Simulation summary

| compound | symmetry | case | observed | functional | remark | result |
|---|---|---|---|---|---|---|
| BN₄PSi | R3 | biaxial ε∥ = +3%, (10-10) plane | - | r2SCAN meta-GGA | - | c lattice constant 13.96 Å; density 2.434 g/cc; average nearest-neighbor distance ⟨dNN⟩ 1.513 Å; shortest center-to-vertex distance in the B coordination polyhedron 1.451 Å; longest B bond length in the first coordination shell 1.477 Å; out-of-plane strain ε⊥ for the (10-10) orientation -1.281 % |
| Al₂NP | P-4m2 | -2.4% axial strain in the [100] direction | - | DFT (PBEsol) | - | c lattice constant 4.955 Å; density 2.805 g/cc; average nearest-neighbor distance ⟨dNN⟩ 2.048 Å; shortest center-to-vertex distance in the Al coordination polyhedron 1.961 Å; longest Al bond length in the first coordination shell 1.982 Å; mean ε_trans 0.819 % |
| ordered Cd₀.₂₅Zn₀.₇₅Te | R3m | +1.5% axial strain in the [11-20] direction | - | DFT (PBEsol) | - | c lattice constant 42.80 Å; density 5.747 g/cc; average nearest-neighbor distance ⟨dNN⟩ 2.647 Å; shortest center-to-vertex distance in the Zn coordination polyhedron 2.622 Å; longest Zn bond length in the first coordination shell 2.664 Å; mean ε_trans -0.444 % |
| LuNi2Si2 | I4/mmm | +2% uniaxial strain along [100] | - | r2SCAN meta-GGA | - | c lattice constant 9.374 Å; density 8.038 g/cc; average nearest-neighbor distance ⟨dNN⟩ 2.416 Å; shortest center-to-vertex distance in the Lu coordination polyhedron 3.015 Å; longest Lu bond length in the first coordination shell 3.081 Å; mean ε_trans -0.485 % |
| PtRuSc₂ | P4/mmm | biaxial ε∥ = +1%, (100) plane | - | DFT (PBEsol) | - | c lattice constant 6.362 Å; density 9.606 g/cc; average nearest-neighbor distance ⟨dNN⟩ 2.772 Å; shortest center-to-vertex distance in the Sc coordination polyhedron 2.755 Å; longest Sc bond length in the first coordination shell 3.300 Å; out-of-plane strain ε⊥ for the (100) orientation -0.681 % |
| BaHfV2O8 | P-3m1 | +1% biaxial strain in the (10-10) plane | - | r2SCAN meta-GGA | - | c lattice constant 7.365 Å; density 4.500 g/cc; average nearest-neighbor distance ⟨dNN⟩ 1.822 Å; shortest center-to-vertex distance in the Ba coordination polyhedron 2.860 Å; longest Ba bond length in the first coordination shell 2.878 Å; out-of-plane strain ε⊥ for the (10-10) orientation -0.840 % |
| AgTlGeF6 | P312 | -3% biaxial strain in the (0001) plane | - | r2SCAN meta-GGA | doubtful: two programs disagree under PBEsol | c lattice constant 5.645 Å |
| chalcopyrite MgSiP2 | I-42d | +1% uniaxial strain along [100] | unstrained MgSiP2 (chalcopyrite, I-42d): c = 10.114 Å (298 K), density 2.296 g/cm³ (X-ray) | r2SCAN meta-GGA | - | c lattice constant 10.11 Å; density 2.279 g/cc; average nearest-neighbor distance ⟨dNN⟩ 2.325 Å; shortest center-to-vertex distance in the Si coordination polyhedron 2.250 Å; longest Si bond length in the first coordination shell 2.253 Å; mean ε_trans -0.378 % |
| BaN₂S₂Sr₄ | C2/m | - | - | r2SCAN meta-GGA | doubtful: two programs disagree under PBEsol | c lattice constant 8.202 Å; mean interatomic distance between barium and its 3 nearest neighbouring atoms 3.000 Å |
| IrLiSe₂ | R-3m | biaxial ε∥ = -3%, (11-20) plane | - | r2SCAN meta-GGA | - | c lattice constant 17.66 Å; density 8.302 g/cc; average nearest-neighbor distance ⟨dNN⟩ 2.534 Å; shortest center-to-vertex distance in the Li coordination polyhedron 2.669 Å; longest Li bond length in the first coordination shell 2.767 Å; out-of-plane strain ε⊥ for the (11-20) orientation 1.826 % |
| As₅BGa₄ | R3m | -1% axial strain in the [11-20] direction | - | r2SCAN meta-GGA | - | c lattice constant 47.93 Å; density 5.295 g/cc; average nearest-neighbor distance ⟨dNN⟩ 2.328 Å; shortest center-to-vertex distance in the Ga coordination polyhedron 2.403 Å; longest Ga bond length in the first coordination shell 2.450 Å; mean ε_trans 0.220 % |
| ZrAl3-type InPd₃ | - | biaxial ε∥ = +2%, (100) plane | - | r2SCAN meta-GGA | - | c lattice constant 15.61 Å; density 11.12 g/cc; average nearest-neighbor distance ⟨dNN⟩ 2.784 Å; shortest center-to-vertex distance in the In coordination polyhedron 2.778 Å; longest In bond length in the first coordination shell 2.883 Å; out-of-plane strain ε⊥ for the (100) orientation -2.538 % |
| S₂Te | C2 | - | - | r2SCAN+D3(BJ) | - | c lattice constant 4.904 Å; density 3.920 g/cc; β angle of the conventional unit cell 90.19 deg; shortest center-to-vertex distance in the S coordination polyhedron 2.071 Å; longest S bond length in the first coordination shell 2.071 Å |
| trigonal Se | - | - | a = 4.364, c = 4.959 Å (hexagonal, 299 K, X-ray diffraction), density 4.81 g/cm³ (hexagonal chains, 298 K) | r2SCAN+D3(BJ) | - | c lattice constant 5.021 Å; density 4.856 g/cc; average nearest-neighbor distance ⟨dNN⟩ 2.384 Å; shortest center-to-vertex distance in the Se coordination polyhedron 2.384 Å; longest Se bond length in the first coordination shell 2.384 Å |
| Ag₂CsF₆Rh | R-3 | -0.8% axial strain in the [11-20] direction | - | r2SCAN meta-GGA | - | c lattice constant 14.99 Å; density 5.323 g/cc; average nearest-neighbor distance ⟨dNN⟩ 2.152 Å; shortest center-to-vertex distance in the Ag coordination polyhedron 2.328 Å; longest Ag bond length in the first coordination shell 2.628 Å; mean ε_trans 0.368 % |
| CdO | I4/m | +3.6% uniaxial strain along [100] | unstrained CdO (cubic, Fm-3m): density 8150 kg/m³ (298 K) | HSE06 hybrid DFT | - | c lattice constant 3.698 Å; density 5.491 g/cc; average nearest-neighbor distance ⟨dNN⟩ 2.130 Å; shortest center-to-vertex distance in the Cd coordination polyhedron 2.122 Å; longest Cd bond length in the first coordination shell 2.254 Å; mean ε_trans -1.556 % |
| Sb₂Se₃ | P2₁/m | - | - | HSE06 hybrid DFT | doubtful | c lattice constant 10.88 Å |
| Cu3AsS4 | I-42m | +2% uniaxial strain along [100] | unstrained Cu3AsS4 (famatinite, I-42m): a = 5.29, c = 10.465 Å; unstrained Cu3AsS4 (tetragonal, I-42m): density 4.38 g/cm³ (natural mineral, minor Sb) | r2SCAN meta-GGA | - | c lattice constant 10.40 Å; density 4.489 g/cc; average nearest-neighbor distance ⟨dNN⟩ 2.271 Å; shortest center-to-vertex distance in the Cu coordination polyhedron 2.272 Å; longest Cu bond length in the first coordination shell 2.306 Å; mean ε_trans -0.747 % |
| AgCuHgS₄Sn | I-4 | biaxial ε∥ = +1%, (100) plane | - | r2SCAN meta-GGA | - | c lattice constant 11.26 Å; density 5.572 g/cc; average nearest-neighbor distance ⟨dNN⟩ 2.383 Å; shortest center-to-vertex distance in the Sn coordination polyhedron 2.442 Å; longest Sn bond length in the first coordination shell 2.443 Å; out-of-plane strain ε⊥ for the (100) orientation -1.421 % |
| MgTl2SiTe4 | I-42m | -1.5% uniaxial strain along [100] | - | HSE06 hybrid DFT | - | c lattice constant 7.036 Å; density 6.273 g/cc; average nearest-neighbor distance ⟨dNN⟩ 2.814 Å; shortest center-to-vertex distance in the Mg coordination polyhedron 2.817 Å; longest Mg bond length in the first coordination shell 2.817 Å; mean ε_trans 0.418 % |
| H₄KPt₂Rb₃ | P-4m2 | -1.6% axial strain in the [100] direction | - | r2SCAN meta-GGA | - | c lattice constant 8.059 Å; density 4.421 g/cc; average nearest-neighbor distance ⟨dNN⟩ 2.126 Å; shortest center-to-vertex distance in the H coordination polyhedron 1.656 Å; longest H bond length in the first coordination shell 1.657 Å; mean ε_trans 0.512 % |
| D019 Ni₃Sn | - | -2.4% axial strain in the [1-100] direction | unstrained Ni3Sn (DO19, P63/mmc): a = 5.29, c = 4.24 Å | r2SCAN meta-GGA | - | c lattice constant 4.230 Å; density 9.860 g/cc; average nearest-neighbor distance ⟨dNN⟩ 2.506 Å; shortest center-to-vertex distance in the Sn coordination polyhedron 2.580 Å; longest Sn bond length in the first coordination shell 2.648 Å; mean ε_trans 0.735 % |
| CuMg₂Sc₂ | I4/mmm | -0.5% axial strain in the [100] direction | - | r2SCAN meta-GGA | doubtful: two programs disagree under PBEsol | c lattice constant 19.36 Å |
| high-pressure rhombohedral ClKO₃ | - | - | - | r2SCAN meta-GGA | doubtful | c lattice constant 8.341 Å |